Calculations on I* on Rh(111) at an acac* precoverage of 1.9 nm⁻² (1.57 nm² cell, acac: acetylacetonate) with r2SCAN+rVV10//rev-vdW-DF2 (remark: the same calculation in rev-vdW-DF2 missed its lab check on clean surfaces; the slab's lower magnetic state isn't used) yield an adsorption energy (negative if bound) of -3.60 eV.
Calculations on a gain peak (mostly the antisymmetric C-H stretch of CH3 bonded to Si) in the infrared difference spectrum (after less before, reacting groups only, field normal to the surface, 20 cm-1 line width) of the step SiMe3(NMe2) → SiMe3* + NMe2* on bare InAs(110) (1.6 nm² cell) with r2SCAN+rVV10 (remark: not checked against measurements; the product may have lower forms) yield an infrared intensity gained (per cell, as that of one line of the same height) of 10 km/mol.
With DD-r2SCAN, we obtain for a C_{i}-Al_{C} pair in cubic diamond (C) (in its lowest form at each charge) a lowest principal value of the elastic dipole (positive if it expands the crystal) (charge -2, Fermi level at the valence band top) of 34.8 eV, a middle principal value of the elastic dipole (positive if it expands the crystal) (charge -2, Fermi level at the valence band top) of 47.3 eV and a highest principal value of the elastic dipole (positive if it expands the crystal) (charge -2, Fermi level at the valence band top) of 99.6 eV.
Calculations on an O atom (bonded to 1 Ga and 3 Zn; 2.96 Å from the defect) at interstitial H (charge +1; as a hydroxyl; nearest metals Ga at 2.3 Å, Ga at 2.4 Å, Zn at 2.5 Å, Zn at 2.9 Å and Ga at 3.1 Å) in amorphous indium gallium zinc oxide with an atomic ratio of In:Ga:Zn = 1:3:2 with LAK on r2SCAN geometries (remark: such values missed their lab check; a learned potential made the glass; includes a lasting rearrangement of the glass) yield a quadrupole coupling C_Q of ¹⁷O of 1.62 MHz.
With hybrid DFT (HSE06), we obtain for a H_{i}-H_{i} pair in zircon (ZrSiO4) (charge -1, spin 1/2, about C1 symmetry, nucleus: O with 1 Si at 1.61 Å and 2 Zr at 2.18 to 2.27 Å, 2.27 Å from the atom with the most spin) (remark: this charge is never the stable one) a principal ¹⁷O hyperfine value (smallest in size) of 0.60 MHz, a principal ¹⁷O hyperfine value (middle in size) of 6.07 MHz, a principal ¹⁷O hyperfine value (largest in size) of 6.33 MHz and a core-polarization part of the isotropic ¹⁷O hyperfine coupling of 0.62 MHz.
Calculations on a Ga atom (bonded to 4 O; 3.81 Å from the defect) at interstitial H (charge +1; as a hydroxyl; nearest metals Ga at 2.5 Å, Ga at 2.6 Å, In at 2.8 Å, Ga at 2.8 Å and In at 2.9 Å) in amorphous ternary oxide containing indium and gallium in a mole ratio of 1 to 5 with LAK on r2SCAN geometries (remark: such values missed their lab check; a learned potential made the glass; the sign means little, as η is near 1) yield a quadrupole coupling C_Q of ⁷¹Ga of -16.0 MHz.
Calculations on the band of the O-H stretch of weakly hydrogen-bonded OH bonded to two Al (3 modes per cell) at the reacting site after the step O-H* + HfI4 → O-HfI3* + HI on hydroxylated α-Al2O3(0001) surface with 15.3 bridging OH groups per nm² (1.4 nm² cell) with rev-vdW-DF2 (remark: the product may have lower forms) yield a mean length of the stretching bonds of 0.974 Å.
Calculations on an O atom (bonded to 1 In and 2 Ga; to 1 In, 2 Ga and 1 Zn without the defect; 2.38 Å from the defect) at interstitial H (charge +1; as a hydroxyl; nearest metals Zn at 2.5 Å, In at 2.7 Å, Zn at 2.7 Å, In at 2.8 Å and Ga at 3.1 Å) in amorphous indium gallium zinc oxide with an atomic ratio of In:Ga:Zn = 2:3:1 with HSE06 on r2SCAN geometries (remark: such values missed their lab check; a learned potential made the glass; includes a lasting rearrangement of the glass; the sign means little, as η is near 1) yield a quadrupole coupling C_Q of ¹⁷O of 1.67 MHz.
With r2SCAN-D4/SMD//B3LYP-D4, we obtain for aqueous Sn-O scission with HCl as the etching species (Sn(OH)-OSnOH cluster for SnO) (3 further explicit waters, etchant at 1 mol/L, its parts already together, a path on which the metal first binds the new group) (remark: this method missed its lab check; rough, as its top isn't a saddle; the metal has fewer neighbors than in many solids, so may react far more easily than its film; the metal may hold too few waters; ωB97M-V's barriers on metals are below measured ones; forms with a further bridge, which can be much lower, were left out) a Gibbs energy barrier at 25 °C (largest rise from the reactants or any minimum reached first) of 21.9 kJ/mol and a log10 of the Eyring rate per bond in s⁻¹ (25 °C, 1 mol/L of preassociated etchant) of 9.0.
With DFT (r2SCAN), we obtain for Rh migration by the interstitial mechanism in ZrB2 (P6/mmm) (remark: not checked against measurements) a migration barrier (within the (001) plane) of 2.95 eV, a migration barrier (in all three dimensions) of 3.21 eV, an energy of the true interstitial above the lowest form, where it takes a host atom's site of 2.47 eV and a migration barrier as a true interstitial, never resting on a host atom's site of 0.48 eV.
Calculations on a Cl atom (bonded to Mo, and to Ta of the surface; Cl-Mo 2.44 Å, Cl-surface Ta 2.41 Å; one of 2 alike) of intact adsorbed MoCl5 on bare, distorted (100) surface of cubic TaN (coverage 0.65 per nm²) with RPBE ΔSCF on r2SCAN+rVV10 geometries (remark: its lab check passed, but had no case like this; the thin slab distorts; the surface is metastable, as it has a lower form; may be in another magnetic state; the slab is probably too thin, so it may be 0.4 eV off) yield a core-level Cl 2p3/2 binding energy (from the Fermi level, calibrated to one measured line) of 199.26 eV.
Calculations on an ordered monolayer of the thiol C10H5F17S (R-SH → RS* + ½ H2, R = 1H,1H,2H,2H-perfluorodecyl) on bare tetragonal W2N(001), of the β-Mo2N type (2.18 molecules per nm², 2 per cell) with optB88-vdW on rev-vdW-DF2 geometries (remark: not checked against measurements; noisy by about 0.05 eV) yield a work function of the uncoated surface of 4.24 eV.
Calculations on the reaction Sn-O + HBr → Sn-Br + H-O of one molecule with one Sn-O bond in glassy SnO2 (at one 2.05 Å bond picked as typical, with the attacked Sn bonded to 6 O, and the leaving O to 3 Sn at angles of 102° and 130° to the bond) with PBE0-D3(BJ) on r2SCAN+rVV10 geometries (remark: a learned potential made the glass) yield a calculated gap of the cell at Γ (before the molecule comes) of 3.08 eV, a calculated gap of the cell at Γ (with the molecule beside it, before it reacts) of 2.52 eV, a calculated gap of the cell at Γ (at the transition state) of 2.66 eV and a calculated gap of the cell at Γ (in the product) of 2.81 eV.
Calculations on tetragonal HfO2 in P42/nmc with Y at 6.25% and Ce at 3.12% of the cation sites and O vacancies at 1.56% of the O sites for charge neutrality (stress-free, one quasi-random Hf29Y2CeO63 cell) with DFT (LDA) (remark: the same calculation in r2SCAN+rVV10 missed its lab check; linear only in small fields) yield a mean static permittivity (at fixed strain) of 38.2, a lowest principal static permittivity (at fixed strain) of 22.8, a middle principal static permittivity (at fixed strain) of 40.6 and a highest principal static permittivity (at fixed strain) of 51.2.
With ωB97X-D3(BJ), we obtain for the gas-phase protolysis Sn(CH3O)(CH3)3 + CH3OH → Sn(CH3O)2(CH3)2 + CH4 an activation entropy at 298 K and 1 bar (from separated reactants, singlet path) of -177.1 J/(mol K) and a zero-point contribution to the activation enthalpy (from separated reactants, singlet path) of -5.1 kJ/mol.
With binary-encounter-Bethe (BEB) theory on G0W0 levels//ωB97X-D3(BJ), we obtain for gaseous GaMe2(SiCl3) (name: dimethyl(trichlorosilyl)gallium) (remark: not checked against measurements) a total electron-impact ionization cross section at 10 eV of 0.0649 Å², a total electron-impact ionization cross section at 12 eV of 0.628 Å², a total electron-impact ionization cross section at 15 eV of 3.23 Å², a total electron-impact ionization cross section at 20 eV of 8.88 Å², a total electron-impact ionization cross section at 30 eV of 16.3 Å² and a total electron-impact ionization cross section at 50 eV of 21.9 Å².
Calculations on Mg solute substituting for W at the 71° mixed dislocation with Burgers vector 1/2⟨111⟩ in W (Im-3m) (Burgers vector 1/2⟨111⟩, line along ⟨111⟩, glide plane (110), one defect per 8.2 Å of line) with r2SCAN on PBEsol geometries (remark: this method missed its lab check) yield a binding energy to the dislocation (positive if they attract) of 0.67 eV.
With HSE06 on r2SCAN geometries, we obtain for molybdenum interstitial in amorphous ZrO2 (charge +2, Fermi level at mid-gap, mean over cells' lowest sites) (remark: not checked against measurements; a learned potential made the glass; charge or spin leaves the guest in some cells) a solution energy (against a free Mo atom) of -5.07 eV.
With RPBE, we obtain for substitutional Sb on a Si site at the C54 TiSi2(001)/Ta-terminated WC-type TaN(0001) coincidence interface (one solute atom per 1.38 nm², matched at 7:19 surface cells, rotated by 4.2°, TaN strained by -1.2% and -1.8%, with a the shortest axis and c the longest) (remark: the same calculation in r2SCAN missed its lab check; an idealized interface, with no sites tried inside the TaN; the conductor would break within itself first) a Rice-Wang change in the work of separation per solute atom (negative if embrittling) (solute on the TiSi2 fracture surface) of -1.20 eV.
With binary-encounter-Bethe (BEB) theory on G0W0 levels//ωB97X-D3(BJ), we obtain for gaseous In(PH3) (name: (phosphine)indium) (remark: not checked against measurements) a total electron-impact ionization cross section at 50 eV of 11.1 Å², a total electron-impact ionization cross section at 70 eV of 10.9 Å², a total electron-impact ionization cross section at 100 eV of 10.1 Å², a total electron-impact ionization cross section at 200 eV of 7.62 Å², a total electron-impact ionization cross section at 500 eV of 4.43 Å² and a total electron-impact ionization cross section at 1000 eV of 2.69 Å².
Calculations on the Hf_{Cd} defect in Mg3CdTe4 (P-43m) (an ordered alloy) with hybrid DFT (HSE06) yield an emission width at 300 K (hole capture at charge +1) of 0.31 eV.
Calculations on AlH3(N(CH3)3) adsorbed on Al/Sc-terminated Al3Sc(111) precovered with 2.5 Me-amd per nm² (2.03 nm² cell, Me-amd: N,N'-dimethylacetamidinate) with rev-vdW-DF2 (remark: this method missed its lab check on clean surfaces; the layer rearranges into a higher form than its reference, and a lower one may exist; it may split as it lands; an adsorbed state may be short-lived; the clean surface's cell may differ in width) yield a change in adsorption energy from the clean surface (positive if weaker) of 0.41 eV.
Calculations on interstitial Ag in InAlP2 (P-4m2) with DFT (r2SCAN) yield a Bader charge of the Ag atom (defect charge +1) of 0.14 e and a Bader charge of the Ag atom (defect charge -1) of 0.00 e.
With PW6B95-D3(BJ)//ωB97X-D3(BJ), we obtain for an intermediate complex in the ligand exchange IrHF5 + BH3 → IrH2F4 + BH2F in the gas phase (quartet, whose only reacting bonds are the old B-H and the new B-F) (remark: not checked against measurements; strong spin-orbit coupling is left out) an enthalpy at 298 K relative to the separated reactants of -184.0 kJ/mol.